Computed values

## bare cubic TaN(100), recoil ejection of N from the surface, kick 50° from the outward normal at a random open azimuth to the N atom, which has 5 N-Ta bonds to the surface and is outermost, 0.77 nm² cell at 0 K, one trajectory after a recoil of 11.22 eV
r2SCAN molecular dynamics results
ΔE_pot at 6.67 fs: 1.42 eV
ΔE_pot at 13.05 fs: 2.52 eV
ΔE_pot at 19.12 fs: 3.96 eV
ΔE_pot at 28.3 fs: 6.24 eV
ΔE_pot at 39.39 fs: 7.34 eV
ΔE_pot at 55.92 fs: 7.41 eV

## hydroxylated monoclinic HfO2(-111), with 2.3 terminal OH and 2.3 bridging OH per nm², after adding 6.1 HF per nm², one impact of a neutral 25 eV Ar atom, perpendicular incidence, aimed 0.1 Å off the highest Hf atom, path 1.56 Å from H (0.9 Å above the top) and 1.62 Å from H (0.8 Å above the top), substrate at 0 K, depths from the host's highest atom, positive downward, negative above
r2SCAN molecular dynamics results
remark: the total energy wasn't well conserved; one trajectory, not a mean
ΔE_pot at 42.8 fs: 5.24 eV
ΔE_pot at 58.7 fs: 6.30 eV
ΔE_pot at 96.1 fs: 12.99 eV
ΔE_pot at 160.9 fs: 14.55 eV
ΔE_pot at 282.1 fs: 11.47 eV
ΔE_pot at 362.7 fs: 11.54 eV

## Si-CH3-capped amorphous SiO2 with 4.1 groups per nm², one impact of a neutral 5 eV H atom, normal incidence, aimed 0.1 Å from the highest Si atom, on a line passing 1.28 Å from H 1.7 Å above the top and 1.40 Å from C 0.8 Å above the top, slab at 0 K, depth measured below the host's highest atom, negative above it
r2SCAN molecular dynamics results
remark: one trajectory, not a mean; a learned potential made the glass
ΔE_pot at 13.6 fs: 3.99 eV
ΔE_pot at 14.1 fs: 3.64 eV
ΔE_pot at 16.9 fs: 0.84 eV
ΔE_pot at 19.2 fs: 0.30 eV
ΔE_pot at 21.4 fs: 0.24 eV
ΔE_pot at 62.2 fs: 0.24 eV

## MoS2 monolayer, one impact of a neutral 50 eV Ar atom, incident axis tilted 75° from the surface normal, two top-layer S atoms 1.74 and 1.81 Å off axis, slab T = 0 K, depth from the top host atom (+ below, − above)
r2SCAN molecular dynamics results
remark: one trajectory, not a mean
ΔE_pot at 125.6 fs: 1.86 eV
ΔE_pot at 167.1 fs: 1.53 eV

## clean TiN(100) after replacing N with 3 F at 1.4 nm⁻², recoil ejection of Ti from the surface, Ti launched straight out along the surface normal, E_recoil = 9.235 eV, 4×Ti-N + 1×Ti-F bonds, 2.04 Å under the highest atom, A = 0.71 nm², T = 0 K, one run
r2SCAN molecular dynamics results
ΔE_pot at 8.86 fs: 1.15 eV
ΔE_pot at 18.52 fs: 2.06 eV
ΔE_pot at 27.3 fs: 3.27 eV
ΔE_pot at 39.45 fs: 4.85 eV
ΔE_pot at 54.19 fs: 5.83 eV
ΔE_pot at 68.17 fs: 6.35 eV

## reconstructed bare β-Si3N4(0001), one impact of a neutral 25 eV Ar atom, normal incidence, aimed at a point 0.1 Å from the middle of the widest gap between the top atoms, trajectory passing 0.24 Å from N 1.7 Å below the top and 1.54 Å from Si 1.9 Å below the top, slab at 0 K, depth measured down from the host's highest atom, negative above it
r2SCAN molecular dynamics results
remark: one trajectory, not a mean
ΔE_pot at 70.8 fs: 16.52 eV
ΔE_pot at 98.5 fs: 11.85 eV
ΔE_pot at 135 fs: 6.79 eV
ΔE_pot at 151.8 fs: 6.30 eV
ΔE_pot at 167.9 fs: 6.83 eV
ΔE_pot at 201.4 fs: 4.38 eV

## GaAs(100)-(2×2), ending in As dimers with one H each, recoil ejection of H from the surface, single recoil event of 3.245 eV, outermost H knocked outward at 0° to the surface normal, 1 H-As bond to the substrate, 1.28 nm² supercell at 0 K
r2SCAN molecular dynamics results
ΔE_pot at 2.31 fs: 1.12 eV
ΔE_pot at 5.51 fs: 2.37 eV
ΔE_pot at 10.48 fs: 2.85 eV
ΔE_pot at 17.6 fs: 3.03 eV

## pristine (110) facet of In0.5Ga0.5As, recoil ejection of As from the surface, As launched straight out along the surface normal, E_recoil = 7.593 eV, 2×As-Ga + 1×As-In bonds, 0.18 Å under the highest atom, A = 1.46 nm², T = 0 K, one run
r2SCAN molecular dynamics results
ΔE_pot at 138.56 fs: 5.58 eV
ΔE_pot at 174.14 fs: 5.90 eV

## fluorinated anatase TiO2(001), with 4.7 terminal F per nm², recoil ejection of F from the surface, single recoil event of 7.188 eV, outermost F knocked outward at 0° to the surface normal, 1 F-Ti bond to the substrate, 1.28 nm² supercell at 0 K
r2SCAN molecular dynamics results
ΔE_pot at 6.54 fs: 1.42 eV
ΔE_pot at 14.17 fs: 3.05 eV
ΔE_pot at 23.44 fs: 4.24 eV
ΔE_pot at 32.68 fs: 4.91 eV
ΔE_pot at 47.93 fs: 5.49 eV
ΔE_pot at 62.62 fs: 5.58 eV

## Mo(110), with half a layer of O in threefold hollows (2×1), one impact of a neutral 35 eV Ar atom, incident along the normal, aimed at a point 0.1 Å from the middle of the widest gap between the top atoms, on a line that passes 1.57 Å from Mo 0.1 Å below the top and 1.60 Å from Mo 0.1 Å below the top, slab at 0 K, depths below the host's highest atom, negative above it
r2SCAN molecular dynamics results
remark: one trajectory, not a mean
ΔE_pot at 200.4 fs: 10.02 eV
ΔE_pot at 368.4 fs: 14.14 eV

## clean MgO(100) after replacing O with 2 Cl at 2.8 nm⁻², recoil ejection of Mg from the surface, Mg launched straight out along the surface normal, E_recoil = 11.14 eV, 1×Mg-O + 3×Mg-Cl bonds, 0.40 Å under the highest atom, A = 1.41 nm², T = 0 K, one run
r2SCAN molecular dynamics results
ΔE_pot at 50.97 fs: 7.89 eV
ΔE_pot at 64.21 fs: 8.47 eV
ΔE_pot at 77.35 fs: 9.00 eV
ΔE_pot at 95.06 fs: 9.27 eV

## α-Al2O3(0001) after fluorination, with 15.3 bridging F per nm², recoil ejection of F from the surface, F recoil of 9.549 eV, one trajectory, polar 25° from the outward normal, azimuth random among open directions, F outermost with 2 bonds to surface Al atoms, 1.37 nm² cell, 0 K
r2SCAN molecular dynamics results
ΔE_pot at 6.6 fs: 1.80 eV
ΔE_pot at 13.12 fs: 3.88 eV
ΔE_pot at 20.9 fs: 5.43 eV
ΔE_pot at 30.24 fs: 6.59 eV
ΔE_pot at 41.29 fs: 7.28 eV
ΔE_pot at 53.9 fs: 7.65 eV

## Si(110) surface capped with one H per outermost atom and then modified by adding HCl at an areal density of 0.8 nm⁻², recoil ejection of SiCl from the surface, individual trajectory after a 10.49 eV surface-normal kick toward the vacuum on SiCl as a whole, linked to the slab by 3 Si–Si bonds, its Si located 2.59 Å below the uppermost atom, 1.25 nm² cell at 0 K
r2SCAN molecular dynamics results
ΔE_pot at 120.4 fs: 8.41 eV
ΔE_pot at 182 fs: 7.33 eV

## monolayer graphene in vacuum, one impact of a neutral 25 eV Cl atom, projectile launched perpendicular to the surface, aimed to miss one top-layer carbon atom by 1.10 Å and another by 1.11 Å, 0 K target, depths taken from the highest host atom, negative above it
r2SCAN molecular dynamics results
remark: one trajectory, not a mean
ΔE_pot at 0.8 fs: -1.13 eV
ΔE_pot at 6 fs: -1.02 eV
ΔE_pot at 11.3 fs: 0.73 eV
ΔE_pot at 17.7 fs: 7.80 eV
ΔE_pot at 23.3 fs: 13.77 eV
ΔE_pot at 26.9 fs: 14.39 eV

## pristine (111) facet of Cu2O, recoil ejection of O from the surface, PKA: O with 4 O–Cu bonds to the surface, depth from topmost atom: 1.14 Å, E_PKA = 7.456 eV, direction: outward normal, cell: 1.24 nm², temperature: 0 K, one trajectory
r2SCAN molecular dynamics results
ΔE_pot at 65.62 fs: 5.80 eV
ΔE_pot at 86.62 fs: 6.10 eV

## initially bare Ru(0001), then modified (added O: 1.3 per nm²), recoil ejection of Ru from the surface, kick along the outward normal to the Ru atom, which has 9 Ru-Ru and 1 Ru-O bonds to the surface and lies 1.09 Å below the highest atom, 0.76 nm² cell at 0 K, one trajectory after a recoil of 9.393 eV
r2SCAN molecular dynamics results
ΔE_pot at 131.2 fs: 7.81 eV
ΔE_pot at 167.2 fs: 8.24 eV
ΔE_pot at 209.2 fs: 8.25 eV